First-principles data

Formula & Symmetry & Case & Method & Result \\
\hline
Pt3Ge & C2/m & (110) surface, slab: large & RPBE & E_ads(O) from RPBE 1.65 eV; E_ads of OH (RPBE) 0.50 eV; RPBE adsorption energy difference ΔE_O − ΔE_OH 1.15 eV \\
(113) tetragonal GaFe9Ge2 surface & No. 123 & - & RPBE & E_ads(O) from RPBE -0.22 eV; E_ads(C) from RPBE 2.21 eV; RPBE adsorption energy difference E_ads(C) − E_ads(O) 2.42 eV \\
cubic Cu4ThLi & No. 216 & - & RPBE & E_ads(O) from RPBE -1.67 eV \\
(001) monoclinic CdTa3 surface & No. 12 & slab: large & RPBE & E_ads(O) from RPBE 1.39 eV \\